DFT results

At the DFT (PBEsol) level, HfSn2GeO8 in Pmmm (remark: doubtful) shows a static dielectric constant of 16.9.
At the DFT (PBEsol) level, Li2SrO2 in P-3m1 shows a static dielectric constant of 12.2.
At the DFT (PBEsol) level, rock-salt BaO in Fm-3m shows a static dielectric constant of 109.6. In the lab, it shows a static permittivity of 34 (rocksalt).
At the DFT (PBEsol) level, Ga2SSe2 in Imm2 shows a static dielectric constant of 11.1.
At the r2SCAN+D4 level, ordered BaSe0.25Te0.75 in Pmmm (pressure: 6 GPa) shows a static dielectric constant of 10.5.
According to DFT (r2SCAN), CsHgInCl6 in P312 has a static dielectric constant of 7.8.
According to r2SCAN+D4, Cs2InCl5 in I4mm has a static dielectric constant of 5.5.
According to DFT (r2SCAN), RbBaSrO6I in R3 has a static dielectric constant of 9.7.